We ran RPBE on the (110) cubic Al3Co4Ge surface (Im-3m) and found that its RPBE-calculated nitrogen adsorption energy ΔE_N* is -0.17 eV. We ran RPBE on the (0001) hexagonal Ge6HoMn6 surface (P6/mmm) (slab: large) and found that its RPBE-calculated nitrogen adsorption energy ΔE_N* is -0.71 eV, its RPBE-calculated oxygen adsorption energy ΔE_O* is -0.71 eV and its RPBE adsorption energy difference E_ads(N) − E_ads(O) is -0.008 eV. We ran RPBE on the (131) orthorhombic CaCuGe3 surface (Cmmm) and found that its RPBE-calculated nitrogen adsorption energy ΔE_N* is 0.69 eV. When the (110) full-Heusler Co2FeGa surface is calculated with RPBE, the RPBE-calculated nitrogen adsorption energy ΔE_N* is -0.48 eV. When the (10-10) surface of AlTi2V2N3 (P63/mmc) is calculated with RPBE, the RPBE-calculated nitrogen adsorption energy ΔE_N* is -1.01 eV. We ran RPBE on the (01-12) trigonal Ba3BrO2 surface (P-3m1) and found that its RPBE-calculated nitrogen adsorption energy ΔE_N* is -0.59 eV. When the (201) surface of Nb2MoB2 (P4/mbm) is calculated with RPBE, the RPBE-calculated nitrogen adsorption energy ΔE_N* is -1.39 eV. When the (001) monoclinic AlBa2Ge2 surface (C2/m) is calculated with RPBE, the RPBE-calculated nitrogen adsorption energy ΔE_N* is 0.19 eV. When the (001) face of orthorhombic LaGe (lanthanum monogermanide) (Pnma) is calculated with RPBE, the RPBE-calculated nitrogen adsorption energy ΔE_N* is -1.22 eV. We ran RPBE on monoclinic Sc3Se2Si (C2/c) and found that its RPBE-calculated nitrogen adsorption energy ΔE_N* is -0.52 eV. We ran RPBE on the (111) β1-trinickel silicide surface and found that its RPBE-calculated nitrogen adsorption energy ΔE_N* is 0.51 eV.